In experiments on bulk BP (adamantine, F-43m), the band gap is 2.0 eV (300 K). With HSE06@PBE, we obtain for the (10-10) surface plane of wurtzite boron phosphide (13.8 Å slab) a computed band gap of 1.25 eV.

Calculations on the (11-20) surface plane of GaLiGe (P63mc) (10.5 Å slab) with LDA (remark: doubtful: it includes the strain energy of another functional's geometry) yield a surface energy of 0.92 J/m².

Calculations on the (100) surface plane of Ru2LaAs2 (I4/mmm) (6.3 Å slab) with r²SCAN yield a work function of 4.05 eV.

Calculations on HfTiZr2O8 (P-1) with B3LYP (remark: doubtful: it includes the strain energy of another functional's geometry) yield an energy of mixing from HfZrO4 and TiZrO4 in the P21/c structure of 8.240 meV/atom.